Calculated properties

When the reaction H$_2$O + Al(OH)$_2$(AsH$_2$)(H$_2$O) → AsH$_3$ + Al(OH)$_3$(H$_2$O) in aqueous solution (undissociated solutes at 1 mol L⁻¹ in pure water, no explicit solvent molecules) is calculated with LC-ωPBE-D3(BJ)/SMD//B3LYP-D4 (remark: checked against only a few measurements), the reaction Gibbs energy Δ$_r$G at 25 °C is -78.1 kJ/mol.
We ran PBE0-D3(BJ)/SMD//B3LYP-D4 on the reaction SiF$_3$(AsH$_2$) + H$_2$O → SiF$_3$(OH) + AsH$_3$ in aqueous solution (undissociated solutes at 1 mol L⁻¹ in pure water, no explicit solvent molecules) (remark: checked against only a few measurements) and found that its reaction Gibbs energy Δ$_r$G at 25 °C is -70.0 kJ/mol.
When the aqueous reaction S(O)2(OH)(OOH) + SiH(OH)(GeH3)2 → H2SO4 + SiH(OH)(GeH3)(OGeH3) (undissociated molecules at 1 mol/L in pure water, no explicit solvent) is calculated with ωB97M-V/SMD//B3LYP-D4 (remark: checked against only a few measurements), the reaction Gibbs energy Δ$_r$G at 25 °C is -477.8 kJ/mol and the electronic energy difference ΔE$_{el}$ (products minus reactants) is -481.6 kJ/mol.
We ran ωB97M-V/C-PCM//B3LYP-D4 on the reaction NH$_2$OH + Si(OH)(GeH$_3$)$_3$ → Si(OH)(GeH$_3$)$_2$(ONH$_2$) + GeH$_4$ in aqueous solution (undissociated solutes at 1 mol L⁻¹ in pure water, no explicit solvent molecules) (remark: checked against only a few measurements) and found that its reaction Gibbs energy Δ$_r$G at 25 °C is -79.3 kJ/mol.
We ran LC-ωPBE-D3(BJ)/SMD//B3LYP-D4 on the reaction H$_2$O + Si(OH)(GeH$_3$)$_2$(SiH$_3$) → Si(OH)$_2$(GeH$_3$)(SiH$_3$) + GeH$_4$ in aqueous solution (undissociated solutes at 1 mol L⁻¹ in pure water, no explicit solvent molecules) (remark: checked against only a few measurements) and found that its reaction Gibbs energy Δ$_r$G at 25 °C is -75.6 kJ/mol.
We ran ωB97M-V/C-PCM//B3LYP-D4 on the reaction HOCl + Ge(OH)(GeH$_3$)$_3$ → HCl + Ge(OH)(GeH$_3$)$_2$(OGeH$_3$) in aqueous solution (undissociated solutes at 1 mol L⁻¹ in pure water, no explicit solvent molecules) (remark: checked against only a few measurements) and found that its reaction Gibbs energy Δ$_r$G at 25 °C is -276.4 kJ/mol.
When the aqueous reaction NH2OH + H16OSi10 (SMILES O[SiH]1[SiH]2[SiH2][SiH]3[SiH2][SiH]([SiH2]2)[SiH2][SiH]1[SiH2]3) → H19NO2Si10 (SMILES NO[SiH](O)[SiH]1[SiH2][SiH]2[SiH2][SiH2][SiH2][SiH]([SiH2]2)[SiH2]1) (undissociated solutes at 1 mol L⁻¹ in pure water, no explicit solvent molecules) is calculated with r²SCAN-D4/SMD//B3LYP-D4 (remark: checked against only a few measurements), the reaction Gibbs energy Δ$_r$G at 25 °C is -47.2 kJ/mol.
We ran ωB97M-V/SMD//B3LYP-D4 on HCl(aq) + Ga(OH)$_2$(NHGaCl$_2$(H$_2$O))(H$_2$O)(aq) → Ga(OH)$_2$(NH$_2$)(H$_2$O)(aq) + GaCl$_3$(H$_2$O)(aq) (undissociated solutes at 1 mol L⁻¹ in pure water, no explicit solvent molecules) (remark: checked against only a few measurements) and found that its reaction Gibbs energy Δ$_r$G at 25 °C is -59.8 kJ/mol and its electronic energy difference ΔE$_{el}$ (products minus reactants) is -47.8 kJ/mol.
We ran PBE0-D3(BJ)/SMD//B3LYP-D4 on the aqueous reaction H4F2N2Si2 (SMILES F[Si]1(F)N[SiH2]N1) + H2O → SiF2(OH)(NHSiH2NH2) (undissociated solutes at 1 mol L⁻¹ in pure water, no explicit solvent molecules) (remark: checked against only a few measurements) and found that its reaction Gibbs energy Δ$_r$G at 25 °C is -97.6 kJ/mol.
We ran ωB97M-V/C-PCM//B3LYP-D4 on the aqueous reaction Si(CH3)3(NHSiF3) + H2O → Si(CH3)3(NH2) + SiF3(OH) (undissociated molecules at 1 mol/L in pure water, no explicit solvent) (remark: checked against only a few measurements) and found that its reaction Gibbs energy Δ$_r$G at 25 °C is -26.0 kJ/mol.
When the aqueous reaction NH2OH + GeH4 → GeH3(ONH2) + H2 (undissociated molecules at 1 mol/L in pure water, no explicit solvent) is calculated with r²SCAN-D4/SMD//B3LYP-D4 (remark: checked against only a few measurements), the reaction Gibbs energy Δ$_r$G at 25 °C is 4.6 kJ/mol.
We ran ωB97M-V/C-PCM//B3LYP-D4 on the reaction S(O)$_2$(OH)(OOH) + SiH$_2$(GeH$_3$)$_2$ → H$_2$SO$_4$ + SiH(OH)(GeH$_3$)$_2$ in aqueous solution (undissociated solutes at 1 mol L⁻¹ in pure water, no explicit solvent molecules) (remark: checked against only a few measurements) and found that its reaction Gibbs energy Δ$_r$G at 25 °C is -420.4 kJ/mol.
We ran LC-ωPBE-D3(BJ)/SMD//B3LYP-D4 on the reaction between SiF$_2$(CH$_3$)(OSiH$_3$) and H$_3$PO$_4$ in aqueous solution giving SiF$_2$(CH$_3$)(OP(O)(OH)$_2$) and SiH$_3$(OH) (undissociated solutes at 1 mol L⁻¹ in pure water, no explicit solvent molecules) (remark: checked against only a few measurements) and found that its reaction Gibbs energy Δ$_r$G at 25 °C is 17.3 kJ/mol.
We ran ωB97M-V/SMD//B3LYP-D4 on the reaction H$_2$O$_2$ + Si(OH)$_3$(SiH$_2$SiH$_3$) → H$_2$O + Si(OH)$_3$(OSiH$_2$SiH$_3$) in aqueous solution (undissociated solutes at 1 mol L⁻¹ in pure water, no explicit solvent molecules) (remark: checked against only a few measurements) and found that its reaction Gibbs energy Δ$_r$G at 25 °C is -533.9 kJ/mol and its electronic energy difference ΔE$_{el}$ (products minus reactants) is -552.6 kJ/mol.
We ran PBE0-D3(BJ)/SMD//B3LYP-D4 on the aqueous reaction SiF3(SiH(SiH3)2) + H2O2 → SiF3(OSiH(SiH3)2) + H2O (undissociated molecules at 1 mol/L in pure water, no explicit solvent) (remark: checked against only a few measurements) and found that its reaction Gibbs energy Δ$_r$G at 25 °C is -487.4 kJ/mol.
We ran ωB97M-V/SMD//B3LYP-D4 on the aqueous reaction H3PO4 + SiF3(OHf(OH)3) → SiF3(OP(O)(OH)2) + Hf(OH)4 (undissociated molecules at 1 mol/L in pure water, no explicit solvent) (remark: checked against only a few measurements) and found that its reaction Gibbs energy Δ$_r$G at 25 °C is 53.0 kJ/mol and its electronic energy difference ΔE$_{el}$ (products minus reactants) is 58.5 kJ/mol.